First-principles data

PBE gives a two-dimensional crystal of Mn1 Ni1 P2 S6 a largest spin moment on one atom of 4.293 μB.
PBE+U predicts that K2 Mn1 O7 P2 [P4̄2₁m, #113] has a largest spin moment on one atom of 4.620 μB.
r2SCAN predicts that Gd1 Tl1 Zn1 [P6₃/mmc, #194] has a largest spin moment on one atom of 7.270 μB.
r2SCAN gives Cu1 Mn1 O7 P2 [P2₁, #4] a largest spin moment on one atom of 4.500 μB.
PBE predicts that Hf1 Nb1 O8 Ti2 [Pmmm, #47] (+2% equibiaxial strain in (100), other strain components zero) has a largest spin moment on one atom of 0.211 μB, an energy relative to the unstrained cell of 11.64 meV/atom and a mean in-plane stress, positive in tension of 7.927 GPa.
PBE gives C2 Mn1 Ni4 Si1 [I4/mcm, #140] a largest spin moment on one atom of 2.580 μB.
r2SCAN predicts that Mn5 Ni1 O8 [P1, #1] has a largest spin moment on one atom of 4.410 μB.
BLYP+U predicts that cubic perovskite rubidium manganese trifluoride (-1.5% (001) biaxial strain) has a largest spin moment on one atom of 4.623 μB.